Simulation summary

LiBiO3 (R-3c) (-2% isotropic strain within the (0001) plane) was studied in PBEsol+D3, where its computed lowest direct bandgap equals 0.544 eV. Experiment gives unstrained LiBiO3 (Pccn) an optical gap of 1.7 eV (diffuse reflectance). Within GGA-PBEsol, hexagonal diamond Si (P6_3/mmc) is found to have a computed lowest direct bandgap of 0.960 eV. Experiment gives Si (crystalline silicon, Fd-3m) a smallest direct gap of 3.35 eV (E0' transition).